Calculated properties

r2SCAN+rVV10 run on amorphous HfO2 with 6.7 OH per nm², carrying the product of O-H* + MoCp2H2 → O-MoH(C5H5)2* + H2, reaction MoH(C5H5)2* + H2 → MoH2(C5H5)2* + H* (with that H on an atom that held the fragment), 1.19 nm² cell (remark: not checked against measurements; a product has no bond to the surface, and might desorb; one patch of a glass that a learned potential made; other bonds change too) finished: reaction energy from the separated reactants to the adsorbed products = -1.08 eV
rev-vdW-DF2//r2SCAN+rVV10 run on clean (100) surface of TiN, reaction [C6H5N]H* + MoO2(acac)2 → [C6H5N]MoO2(acac)* + Hacac (MoO2(acac)2 = bis(acetylacetonato)dioxomolybdenum) at a full inhibitor layer of aniline (bound by aniline → C6H6N* + ½ H2; 4.5 per nm²), less one molecule per cell,, 1.78 nm² cell (remark: not checked against measurements) finished: reaction energy from the separated reactants to the adsorbed products = -0.28 eV, net reaction energy with reactants and products at infinite separation = -0.68 eV
transition-state theory on rev-vdW-DF2//r2SCAN+rVV10 run on W(110) (clean surface), MoOF4 adsorbed on a full inhibitor layer of aniline (bound by aniline → C6H6N* + ½ H2; 2.7 per nm²), less one molecule per cell,, 1.48 nm² cell, gas at 10 Pa (remark: not checked against measurements; with estimated vibrations) finished: lg θeq for molecular adsorption at 400 °C, with no reactions considered = 0.0
optB88-vdW//r2SCAN+rVV10 run on bare cubic TaN(100), distorted, reaction Ru(dmbd)(CO)3 → C9H9O3Ru* + H* (by C-H scission, with the H going to the surface's N; Ru(dmbd)(CO)3 = tricarbonyl(2,3-dimethylbutadiene)ruthenium), 1.54 nm² cell (remark: r2SCAN+rVV10 missed its lab check on barriers; a structure isn't fully relaxed; its electronic state is in doubt; the ideal slab's distortion is peculiar to this cell) finished: ETS relative to the separated reactants = -1.14 eV